alpha-Al₂O₃, complex of a substitutional chlorine impurity at the oxygen site and the oxygen self-interstitial (Cl_O–Oᵢ), charge 0, spin 1/2, about C1 symmetry, nucleus: Al with 7 O at 1.87 to 2.18 Å, 1.95 Å from the atom with the most spin
functional: DD-PBE0 on HSE06 geometries
remark: this charge is never the stable one; the isotropic part lacks core polarization
²⁷Al Fermi contact coupling A_iso: -33.3 MHz
²⁷Al anisotropic hyperfine constant b (A∥ = a + 2b): -0.75 MHz